Relaxed structures from a DFT study of SiHI2 adsorbed on Co/Si-terminated CoSi(100) precovered with 0.6 iPr-dad per nm²

They can include metastable forms and reference structures, such as a clean host or a free molecule. Learned potentials proposed many of the starting structures, and made any amorphous part.

A slab (C8Co64H17I2N2Si65), relaxed in rev-vdW-DF2 with the first 64 atoms held:
158
Lattice="12.4992 0 0 0 12.4992 0 0 0 25" pbc="T T F"
Co 0 2.219 6
Co 6.25 2.219 6
Co 3.125 5.344 6
Co 9.374 5.344 6
Co 0 8.469 6
Co 6.25 8.469 6
Co 3.125 11.594 6
Co 9.374 11.594 6
Si 0.983 0 6.055
Si 7.232 0 6.055
Si 4.107 3.125 6.055
Si 10.357 3.125 6.055
Si 0.983 6.25 6.055
Si 7.232 6.25 6.055
Si 4.107 9.374 6.055
Si 10.357 9.374 6.055
Si 4.687 0.58 6.874
Si 10.937 0.58 6.874
Co 2.468 1.562 6.929
Co 8.718 1.562 6.929
Si 1.562 3.704 6.874
Si 7.812 3.704 6.874
Co 5.593 4.687 6.929
Co 11.842 4.687 6.929
Si 4.687 6.829 6.874
Si 10.937 6.829 6.874
Co 2.468 7.812 6.929
Co 8.718 7.812 6.929
Si 1.562 9.954 6.874
Si 7.812 9.954 6.874
Co 5.593 10.937 6.929
Co 11.842 10.937 6.929
Co 4.687 2.468 8.21
Co 10.937 2.468 8.21
Co 1.562 5.593 8.21
Co 7.812 5.593 8.21
Co 4.687 8.718 8.21
Co 10.937 8.718 8.21
Co 1.562 11.842 8.21
Co 7.812 11.842 8.21
Si 0.58 1.562 8.264
Si 6.829 1.562 8.264
Si 3.704 4.687 8.264
Si 9.954 4.687 8.264
Si 0.58 7.812 8.264
Si 6.829 7.812 8.264
Si 3.704 10.937 8.264
Si 9.954 10.937 8.264
Co 5.344 0 9.139
Co 11.594 0 9.139
Si 3.125 0.983 9.084
Si 9.374 0.983 9.084
Co 2.219 3.125 9.139
Co 8.469 3.125 9.139
Si 0 4.107 9.084
Si 6.25 4.107 9.084
Co 5.344 6.25 9.139
Co 11.594 6.25 9.139
Si 3.125 7.232 9.084
Si 9.374 7.232 9.084
Co 2.219 9.374 9.139
Co 8.469 9.374 9.139
Si 0 10.357 9.084
Si 6.25 10.357 9.084
Co 0.002 2.201 10.427
Co 6.263 2.224 10.43
Co 3.129 5.331 10.419
Co 9.401 5.36 10.438
Co 6.257 8.46 10.427
Co 12.496 8.46 10.443
Co 3.145 11.604 10.42
Co 9.373 11.581 10.41
Si 0.976 0 10.481
Si 7.231 0.011 10.474
Si 4.116 3.127 10.478
Si 10.361 3.115 10.496
Si 0.977 6.243 10.486
Si 7.248 6.257 10.492
Si 4.114 9.379 10.491
Si 10.353 9.354 10.519
Si 4.71 0.589 11.309
Si 10.945 0.555 11.317
Co 8.745 1.534 11.296
Co 2.467 1.569 11.32
Si 1.554 3.684 11.305
Si 7.846 3.699 11.291
Co 11.863 4.644 11.304
Co 5.617 4.678 11.331
Si 4.702 6.82 11.31
Si 10.963 6.826 11.318
Co 2.486 7.78 11.282
Si 1.59 9.935 11.267
Si 7.792 9.948 11.298
Co 5.586 10.947 11.334
Co 8.744 7.807 11.393
Co 11.859 10.888 11.362
Co 10.985 2.465 12.631
Co 1.588 5.593 12.608
Co 7.875 5.618 12.618
Co 4.725 8.728 12.616
Co 1.587 11.837 12.578
Co 7.814 11.873 12.584
Co 4.762 2.499 12.655
Si 3.68 4.709 12.694
Si 9.89 10.969 12.676
Si 6.888 1.52 12.843
Si 0.638 7.79 12.844
Si 6.802 7.755 12.786
Co 10.965 8.741 12.762
Si 0.572 1.492 12.86
Si 10.009 4.656 12.885
Si 3.751 10.9 12.857
Si 3.134 0.831 13.354
Co 8.478 3.068 13.405
Si 6.415 4.035 13.435
Co 11.621 6.182 13.407
Si 3.181 7.195 13.436
Co 2.257 9.31 13.378
Si 9.422 0.947 13.493
Co 2.26 3.02 13.535
Si 0.083 4.044 13.466
Co 5.282 6.12 13.512
Si 9.486 7.083 13.532
Co 8.415 9.364 13.481
Si 0.216 10.28 13.484
Si 6.307 10.35 13.487
Co 11.476 12.395 13.503
Co 5.293 12.476 13.523
Si 4.117 2.879 14.777
C 10.937 9.311 14.774
N 11.698 10.558 14.931
N 8.857 8.094 14.985
H 2.388 3.1 15.123
C 9.509 9.312 15.168
H 11.469 8.485 15.286
H 7.234 6.904 15.458
H 1.119 12.411 15.819
H 11.944 0.532 15.934
I 4.878 5.232 15.994
C 7.941 7.538 16.019
H 9.169 9.944 15.998
I 5.096 0.74 16.087
H 6.658 9.299 16.1
H 1.594 9.949 16.224
C 12.139 10.895 16.316
H 9.278 5.853 16.378
C 0.17 12.322 16.371
C 7.149 8.589 16.783
H 0.32 8.869 16.849
C 0.684 9.906 16.847
C 8.765 6.644 16.946
H 11.23 10.833 16.945
H 0.353 0.119 17.415
H 6.363 8.086 17.365
H 9.524 7.235 17.485
H 7.778 9.151 17.491
H 8.108 6.164 17.686
H 0.961 10.169 17.878

A slab (C8Co64H17I2N2Si65), relaxed in rev-vdW-DF2 with the first 64 atoms held:
158
Lattice="12.4992 0 0 0 12.4992 0 0 0 25" pbc="T T F"
Co 0 2.219 6
Co 6.25 2.219 6
Co 3.125 5.344 6
Co 9.374 5.344 6
Co 0 8.469 6
Co 6.25 8.469 6
Co 3.125 11.594 6
Co 9.374 11.594 6
Si 0.983 0 6.055
Si 7.232 0 6.055
Si 4.107 3.125 6.055
Si 10.357 3.125 6.055
Si 0.983 6.25 6.055
Si 7.232 6.25 6.055
Si 4.107 9.374 6.055
Si 10.357 9.374 6.055
Si 4.687 0.58 6.874
Si 10.937 0.58 6.874
Co 2.468 1.562 6.929
Co 8.718 1.562 6.929
Si 1.562 3.704 6.874
Si 7.812 3.704 6.874
Co 5.593 4.687 6.929
Co 11.842 4.687 6.929
Si 4.687 6.829 6.874
Si 10.937 6.829 6.874
Co 2.468 7.812 6.929
Co 8.718 7.812 6.929
Si 1.562 9.954 6.874
Si 7.812 9.954 6.874
Co 5.593 10.937 6.929
Co 11.842 10.937 6.929
Co 4.687 2.468 8.21
Co 10.937 2.468 8.21
Co 1.562 5.593 8.21
Co 7.812 5.593 8.21
Co 4.687 8.718 8.21
Co 10.937 8.718 8.21
Co 1.562 11.842 8.21
Co 7.812 11.842 8.21
Si 0.58 1.562 8.264
Si 6.829 1.562 8.264
Si 3.704 4.687 8.264
Si 9.954 4.687 8.264
Si 0.58 7.812 8.264
Si 6.829 7.812 8.264
Si 3.704 10.937 8.264
Si 9.954 10.937 8.264
Co 5.344 0 9.139
Co 11.594 0 9.139
Si 3.125 0.983 9.084
Si 9.374 0.983 9.084
Co 2.219 3.125 9.139
Co 8.469 3.125 9.139
Si 0 4.107 9.084
Si 6.25 4.107 9.084
Co 5.344 6.25 9.139
Co 11.594 6.25 9.139
Si 3.125 7.232 9.084
Si 9.374 7.232 9.084
Co 2.219 9.374 9.139
Co 8.469 9.374 9.139
Si 0 10.357 9.084
Si 6.25 10.357 9.084
Co 0.01 2.227 10.42
Co 6.247 2.21 10.413
Co 3.132 5.341 10.423
Co 9.384 5.333 10.43
Co 0.027 8.462 10.415
Co 6.268 8.488 10.431
Co 3.135 11.578 10.418
Co 9.371 11.59 10.438
Si 0.984 0.007 10.482
Si 4.094 3.136 10.481
Si 10.357 3.119 10.5
Si 0.986 6.243 10.491
Si 7.23 6.245 10.492
Si 4.128 9.373 10.506
Si 10.366 9.372 10.458
Si 7.234 12.482 10.521
Si 4.667 0.576 11.291
Si 10.978 0.567 11.307
Co 2.459 1.54 11.303
Si 1.553 3.692 11.315
Si 7.817 3.686 11.311
Co 5.603 4.667 11.304
Si 4.698 6.823 11.306
Si 10.953 6.802 11.301
Co 2.505 7.775 11.303
Co 8.708 7.811 11.303
Si 1.587 9.931 11.278
Si 7.842 9.964 11.319
Co 11.861 10.92 11.303
Co 8.743 1.523 11.365
Co 11.837 4.681 11.365
Co 5.643 10.922 11.404
Co 10.985 8.706 12.536
Co 4.679 2.506 12.586
Co 10.973 2.465 12.618
Co 1.6 5.612 12.615
Co 7.841 5.587 12.623
Co 4.767 8.738 12.644
Co 1.599 11.852 12.592
Si 6.764 1.599 12.661
Si 9.976 10.903 12.738
Si 9.943 4.591 12.847
Si 0.603 7.757 12.825
Si 3.699 10.92 12.752
Co 7.849 11.883 12.788
Si 0.589 1.508 12.926
Si 3.723 4.679 12.855
Si 6.885 7.779 12.903
Co 2.188 3.084 13.421
Co 5.328 6.204 13.415
Si 9.419 7.136 13.374
Co 2.221 9.304 13.386
Si 0.13 10.229 13.404
Si 9.572 0.931 13.517
Si 3.172 0.968 13.461
Co 8.334 3.027 13.51
Si 0.086 4.067 13.507
Si 6.28 4.081 13.483
Co 11.531 6.185 13.535
Si 3.223 7.192 13.47
Co 8.589 9.256 13.506
Co 11.591 12.327 13.493
Co 5.294 12.489 13.469
Si 6.42 10.199 13.569
C 7.755 0.026 14.789
N 8.486 1.311 14.917
N 5.717 11.209 14.98
C 6.323 12.453 15.175
H 8.334 11.756 15.337
H 4.037 10.053 15.378
Si 9.537 9.18 15.46
H 10.004 3.506 15.813
H 10.954 2.001 15.891
H 5.933 0.558 15.999
I 11.241 7.078 15.99
C 4.759 10.64 15.976
I 11.282 11.334 15.959
H 3.54 12.445 16.111
C 8.819 1.749 16.308
C 10.117 2.548 16.347
H 7.525 3.492 16.341
H 6.017 8.885 16.285
C 3.99 11.687 16.77
H 8.956 0.82 16.895
C 7.689 2.574 16.928
H 9.075 9.206 16.903
C 5.533 9.678 16.876
H 6.736 2.031 16.982
H 3.172 11.188 17.31
H 10.375 2.772 17.393
H 6.313 10.213 17.442
H 4.624 12.19 17.516
H 4.848 9.202 17.593
H 7.967 2.865 17.953

A slab (C8Co64H17I2N2Si65), relaxed in rev-vdW-DF2 with the first 64 atoms held:
158
Lattice="12.4992 0 0 0 12.4992 0 0 0 25" pbc="T T F"
Co 0 2.219 6
Co 6.25 2.219 6
Co 3.125 5.344 6
Co 9.374 5.344 6
Co 0 8.469 6
Co 6.25 8.469 6
Co 3.125 11.594 6
Co 9.374 11.594 6
Si 0.983 0 6.055
Si 7.232 0 6.055
Si 4.107 3.125 6.055
Si 10.357 3.125 6.055
Si 0.983 6.25 6.055
Si 7.232 6.25 6.055
Si 4.107 9.374 6.055
Si 10.357 9.374 6.055
Si 4.687 0.58 6.874
Si 10.937 0.58 6.874
Co 2.468 1.562 6.929
Co 8.718 1.562 6.929
Si 1.562 3.704 6.874
Si 7.812 3.704 6.874
Co 5.593 4.687 6.929
Co 11.842 4.687 6.929
Si 4.687 6.829 6.874
Si 10.937 6.829 6.874
Co 2.468 7.812 6.929
Co 8.718 7.812 6.929
Si 1.562 9.954 6.874
Si 7.812 9.954 6.874
Co 5.593 10.937 6.929
Co 11.842 10.937 6.929
Co 4.687 2.468 8.21
Co 10.937 2.468 8.21
Co 1.562 5.593 8.21
Co 7.812 5.593 8.21
Co 4.687 8.718 8.21
Co 10.937 8.718 8.21
Co 1.562 11.842 8.21
Co 7.812 11.842 8.21
Si 0.58 1.562 8.264
Si 6.829 1.562 8.264
Si 3.704 4.687 8.264
Si 9.954 4.687 8.264
Si 0.58 7.812 8.264
Si 6.829 7.812 8.264
Si 3.704 10.937 8.264
Si 9.954 10.937 8.264
Co 5.344 0 9.139
Co 11.594 0 9.139
Si 3.125 0.983 9.084
Si 9.374 0.983 9.084
Co 2.219 3.125 9.139
Co 8.469 3.125 9.139
Si 0 4.107 9.084
Si 6.25 4.107 9.084
Co 5.344 6.25 9.139
Co 11.594 6.25 9.139
Si 3.125 7.232 9.084
Si 9.374 7.232 9.084
Co 2.219 9.374 9.139
Co 8.469 9.374 9.139
Si 0 10.357 9.084
Si 6.25 10.357 9.084
Co 0.004 2.222 10.423
Co 6.263 2.217 10.423
Co 3.137 5.332 10.418
Co 9.39 5.342 10.419
Co 0.025 8.476 10.419
Co 6.257 8.463 10.425
Co 3.131 11.591 10.436
Co 9.392 11.59 10.426
Si 4.106 3.128 10.491
Si 10.358 3.132 10.488
Si 0.988 6.242 10.482
Si 7.235 6.242 10.484
Si 4.108 9.377 10.494
Si 10.361 9.389 10.474
Si 0.985 12.496 10.493
Si 7.238 12.494 10.491
Si 4.711 0.565 11.288
Si 10.937 0.564 11.326
Co 2.472 1.535 11.338
Co 8.726 1.54 11.3
Si 1.579 3.696 11.316
Si 7.816 3.696 11.299
Co 5.609 4.664 11.311
Co 11.832 4.711 11.349
Si 4.678 6.809 11.298
Si 10.955 6.816 11.29
Co 2.48 7.778 11.296
Co 8.721 7.791 11.335
Si 1.578 9.947 11.307
Si 7.833 9.942 11.317
Co 5.631 10.907 11.309
Co 11.859 10.948 11.363
Co 10.925 8.689 12.543
Co 4.738 2.487 12.593
Co 10.938 2.465 12.608
Co 1.601 5.599 12.603
Co 7.871 5.611 12.602
Co 4.715 8.734 12.612
Co 7.88 11.867 12.622
Si 0.54 1.588 12.741
Si 6.823 7.815 12.742
Co 1.645 11.857 12.692
Si 0.591 7.758 12.798
Si 9.977 10.898 12.824
Si 6.857 1.562 12.853
Si 3.716 4.641 12.902
Si 9.998 4.661 12.861
Si 3.771 10.887 12.866
Si 3.281 0.915 13.45
Co 8.452 3.09 13.417
Co 5.331 6.202 13.403
Co 2.178 9.316 13.411
Co 5.359 12.444 13.394
Si 9.404 0.965 13.485
Co 2.173 3.02 13.47
Si 0.051 4.07 13.466
Si 6.336 4.081 13.466
Si 9.445 7.117 13.481
Si 3.207 7.177 13.459
Co 8.444 9.323 13.524
Si 0.02 10.16 13.453
Si 6.347 10.327 13.486
Co 11.585 6.214 13.627
Co 11.661 12.397 13.617
Si 1.051 12.153 14.821
N 8.904 7.875 15.047
H 6.995 7.034 15.171
N 11.833 6.89 15.373
H 1.048 5.717 15.49
C 9.94 8.447 15.803
I 1.958 2.087 15.925
C 7.772 7.349 15.895
I 10.532 0.227 15.951
H 8.62 5.344 15.975
C 11.222 7.948 15.956
H 1.33 11.362 16.066
C 0.431 6.287 16.199
H 1.656 8.098 16.175
H 6.943 9.334 16.242
H 9.664 9.293 16.438
H 11.707 4.552 16.695
C 8.236 6.114 16.662
H 11.793 8.479 16.725
C 7.172 8.415 16.803
C 1.353 7.304 16.878
C 12.317 5.312 17.206
H 7.389 5.684 17.217
H 2.263 6.779 17.206
H 6.232 8.033 17.227
H 9.029 6.372 17.381
H 7.838 8.668 17.642
H 0.612 4.796 17.766
H 0.906 7.769 17.77
H 11.678 5.849 17.924

A slab (C8Co64H17I2N2Si65), relaxed in rev-vdW-DF2 with the first 64 atoms held:
158
Lattice="12.4992 0 0 0 12.4992 0 0 0 25" pbc="T T F"
Co 0 2.219 6
Co 6.25 2.219 6
Co 3.125 5.344 6
Co 9.374 5.344 6
Co 0 8.469 6
Co 6.25 8.469 6
Co 3.125 11.594 6
Co 9.374 11.594 6
Si 0.983 0 6.055
Si 7.232 0 6.055
Si 4.107 3.125 6.055
Si 10.357 3.125 6.055
Si 0.983 6.25 6.055
Si 7.232 6.25 6.055
Si 4.107 9.374 6.055
Si 10.357 9.374 6.055
Si 4.687 0.58 6.874
Si 10.937 0.58 6.874
Co 2.468 1.562 6.929
Co 8.718 1.562 6.929
Si 1.562 3.704 6.874
Si 7.812 3.704 6.874
Co 5.593 4.687 6.929
Co 11.842 4.687 6.929
Si 4.687 6.829 6.874
Si 10.937 6.829 6.874
Co 2.468 7.812 6.929
Co 8.718 7.812 6.929
Si 1.562 9.954 6.874
Si 7.812 9.954 6.874
Co 5.593 10.937 6.929
Co 11.842 10.937 6.929
Co 4.687 2.468 8.21
Co 10.937 2.468 8.21
Co 1.562 5.593 8.21
Co 7.812 5.593 8.21
Co 4.687 8.718 8.21
Co 10.937 8.718 8.21
Co 1.562 11.842 8.21
Co 7.812 11.842 8.21
Si 0.58 1.562 8.264
Si 6.829 1.562 8.264
Si 3.704 4.687 8.264
Si 9.954 4.687 8.264
Si 0.58 7.812 8.264
Si 6.829 7.812 8.264
Si 3.704 10.937 8.264
Si 9.954 10.937 8.264
Co 5.344 0 9.139
Co 11.594 0 9.139
Si 3.125 0.983 9.084
Si 9.374 0.983 9.084
Co 2.219 3.125 9.139
Co 8.469 3.125 9.139
Si 0 4.107 9.084
Si 6.25 4.107 9.084
Co 5.344 6.25 9.139
Co 11.594 6.25 9.139
Si 3.125 7.232 9.084
Si 9.374 7.232 9.084
Co 2.219 9.374 9.139
Co 8.469 9.374 9.139
Si 0 10.357 9.084
Si 6.25 10.357 9.084
Co 0.011 2.211 10.431
Co 6.268 2.234 10.442
Co 3.128 5.346 10.423
Co 9.372 5.335 10.446
Co 0.012 8.468 10.414
Co 6.258 8.459 10.411
Co 3.14 11.598 10.414
Co 9.387 11.575 10.424
Si 0.982 0.019 10.467
Si 4.114 3.121 10.498
Si 10.355 3.114 10.494
Si 7.232 6.227 10.52
Si 0.987 6.26 10.505
Si 4.117 9.381 10.461
Si 10.354 9.36 10.488
Si 7.237 12.497 10.483
Si 4.704 0.569 11.337
Si 10.945 0.559 11.321
Co 2.486 1.53 11.335
Co 8.732 1.522 11.299
Si 1.566 3.693 11.3
Si 7.835 3.698 11.319
Co 11.864 4.647 11.302
Si 4.667 6.832 11.297
Si 10.969 6.808 11.28
Co 2.457 7.847 11.35
Si 7.834 9.924 11.31
Si 1.561 9.961 11.266
Co 5.64 10.921 11.303
Co 11.838 10.928 11.307
Co 5.618 4.683 11.384
Co 8.751 7.754 11.372
Co 4.718 2.485 12.62
Co 10.975 2.47 12.61
Co 1.611 5.629 12.629
Co 10.985 8.72 12.608
Co 4.699 8.759 12.578
Co 1.606 11.822 12.574
Co 7.853 11.842 12.607
Si 6.777 7.837 12.673
Si 3.763 10.907 12.682
Si 0.593 1.527 12.833
Si 3.695 4.675 12.753
Co 7.831 5.604 12.767
Si 9.94 10.871 12.816
Si 6.843 1.504 12.875
Si 10.009 4.655 12.851
Si 0.645 7.804 12.91
Si 9.451 0.92 13.446
Co 8.476 3.045 13.405
Co 2.195 3.079 13.415
Co 11.642 6.181 13.377
Si 0.035 10.261 13.388
Si 6.335 3.938 13.526
Si 0.1 4.047 13.462
Co 5.294 6.247 13.479
Si 9.6 7.155 13.512
Si 3.188 7.273 13.514
Co 8.384 9.271 13.485
Si 6.333 10.3 13.509
Co 5.333 12.377 13.486
Co 11.584 12.362 13.5
Si 3.198 0.975 13.553
Co 2.217 9.432 13.566
C 7.783 6.147 14.778
Si 2.188 11.399 14.85
N 8.54 7.388 14.939
N 5.688 4.943 14.976
H 2.317 9.581 15.126
C 6.355 6.15 15.178
H 8.314 5.315 15.284
H 3.993 3.816 15.394
H 10.415 9.263 15.84
H 8.736 9.893 15.849
C 4.733 4.392 15.983
H 6.015 6.781 16.008
I 5.385 11.675 15.986
I 12.163 12.077 16.014
H 3.541 6.215 16.129
H 5.968 2.617 16.277
C 8.909 7.775 16.329
C 9.441 9.2 16.347
H 10.856 6.815 16.369
C 3.994 5.454 16.784
C 5.502 3.417 16.873
C 9.916 6.801 16.947
H 7.968 7.743 16.912
H 9.541 5.768 16.97
H 3.183 4.97 17.346
H 6.291 3.943 17.435
H 9.575 9.548 17.382
H 4.651 5.956 17.511
H 4.818 2.945 17.592
H 10.143 7.099 17.981
